First-principles data

Crystal  Space group  Functional  R2SCAN gap without the coupling [eV]
hexagonal YF3  #176  r²SCAN  8.91
triclinic BaAl2(P2O7)2  #2  r²SCAN  6.34